DFT results

Calculations on AgMg2InSe4 (space group Cm) with Boltzmann equation in r2SCAN yield a share of the lattice thermal conductivity that is tunnelling between modes at 300 K by the Boltzmann equation in r2SCAN of 8.43 %, a ratio of the best direction's lattice thermal conductivity to the worst's at 300 K by the Boltzmann equation in r2SCAN of 1.90, a lattice thermal conductivity in r2SCAN at 300 K in the worst direction of 0.91 W/(m K), a mean width of the phonons, as a share of their frequency, at 300 K by the Boltzmann equation in r2SCAN of 4.03 % and a mean lattice thermal conductivity at 300 K by the Boltzmann equation in r2SCAN of 1.26 W/(m K).